Computed values

* single Co adatom on θ-TaN(0001) carrying a complete NH layer on the next N sites: rev-vdW-DF2 (remark: an idealized termination) distance to the nearest N atom (at its lowest site) 1.87 Å, height above the clean surface's outermost atom (at its lowest site) -0.35 Å, Bader charge (at its lowest site) 0.52 e, magnitude of its Hirshfeld spin moment (at its lowest site) 1.74 μB